First-principles data

Calculations on MgZnO₂ in I4̄2d, No. 122 ((100) plane strained biaxially by +1%) with rigid-ion Morse (force field) yield an E(ε) − E(0) of 0.475 meV per atom and a direction-averaged in-plane stress σ_ip (positive for tension) of 0.624 GPa. Calculations on AsGa₂BN₄ in Pm, No. 6 with GW (G0W0@PBE) yield a theoretical E_g of 0.97 eV. With PBEsol, we obtain for Li₂VNbSe₆ in P4/m, No. 83 (with the lattice vectors of Li₂TaNbSe₆) an average DOS within approximately ±0.2 eV of the Fermi level of 0.438 states/eV per atom, a spin polarisation in the vicinity of the Fermi level of 9.26 % and a maximum local spin moment of 0.205 μB. Calculations on MgHgS₂ in P4̄m2, No. 115 with PBEsol+D3(BJ) yield a lowest q = 0 optical phonon frequency ν_opt (minus sign if imaginary) of 48.94 cm⁻¹. With MACE-MPA-0 (machine-learned potential), we obtain for Al₂AsSb in P4̄m2, No. 115 a C44 of 38.30 GPa, a Poisson's ratio ν_H in the Hill approximation of 0.297, a hardness (Vickers, empirical estimate) of 4.272 GPa, a polycrystalline longitudinal sound velocity of 4.982 km/s, a polycrystalline transverse sound velocity of 2.677 km/s and a Debye characteristic temperature from elastic data of 299.0 K. Calculations on an isolated sheet of Sb₂Te₃ (antimony telluride) (biaxial strain ε_∥ = +2%) with PBE yield an E_vac − E_VBM of 5.14 eV. Calculations on RbLaOSe in Pmm2, No. 25 with HSEsol yield a theoretical E_g (direct) of 1.945 eV. With r2SCAN, we obtain for LiAl₂ in Fm3̄m, No. 225 a density of 1.920 g cm⁻³, an average nearest-neighbour interatomic distance of 2.576 Å, a unit-cell edge length a of 5.950 Å and a mean distance d_avg of the 8 nearest atoms from the Li site of 2.576 Å.